Simulation summary

Rb2KZr2I7 [C2/c] by r2SCAN+rVV10 -> net magnetization 0.0 μ_B/atom
TiNiB2 [Cmcm], (151) surface, no spin by r²SCAN -> surface energy σ 2.9 J/m2
tin telluride (SnTe) [P6_3/mmc] by r2SCAN+rVV10 -> bulk modulus B_0 46 GPa [experiment: SnTe (cubic, Fm-3m): bulk modulus 43.3 GPa (single crystal, 250 K, from single-crystal elastic constants)]
PbMg15Te16 [I-43m] by r²SCAN -> bulk modulus B_0 36 GPa